Calculated properties

HSEsol run on CrFe4Co (F-43m) finished: total magnetic moment per atom = 2.8 μB/atom
HISS run on CaMnCr4Se8 (F-43m), +1% uniaxial strain along [111], other dimensions held finished: total magnetic moment per atom = 1.2 μB/atom
DFT (r2SCAN) run on GdAuF6 (R-3) (remark: doubtful: it relaxed to a cell whose proportions differ from the given one's by over 8%) finished: total magnetic moment per atom = 0.6 μB/atom
BLYP run on V4S3O3 (C2) finished: total magnetic moment per atom = 0.8 μB/atom
GAM run on LiTiTe2 (P-3m1), on the lattice of LiScTe2 finished: total magnetic moment per atom = 0.2 μB/atom
DFT (r2SCAN) run on Ti2NiGa (P4/mmm), on the lattice of Sc2NiGa finished: total magnetic moment per atom = 0.6 μB/atom
r²SCAN+rVV10 run on Ni3Sn-type Ni3In, -2.4% uniaxial strain along [1-100] finished: total magnetic moment per atom = 0.2 μB/atom
BEEF-vdW run on τ-MnAl (P4/mmm), +1% uniaxial strain along [100] finished: total magnetic moment per atom = 1.2 μB/atom